Task: estimate the DFT (PBEsol) result for Ti2SiSn (space group Pmmm).
Answer: mass per unit volume 6.054 g cm⁻³, average nearest-neighbor distance 2.738 Å, lattice parameter along the a axis 3.784 Å, lattice parameter b 3.957 Å, unit-cell edge length c 4.443 Å and average of the 12 shortest interatomic distances from the Sn site 2.877 Å

Q: What does DFT (PBEsol) give for CrWN$_2$ (space group Cm, No. 8)?
A: The formation enthalpy is -0.16 eV per atom.

Task: estimate the DFT (PBEsol) result for Sr$_2$HfTiO$_6$ (space group P4/mmm, No. 123) (-1% biaxial strain in the (001) plane).
Answer: out-of-plane strain normal to (001) 0.505 %

Task: estimate the DFT (PBEsol) result for Ge$_6$SSe$_3$Te$_2$ (space group C2/m, No. 12).
Answer: theoretical band gap 0.00 eV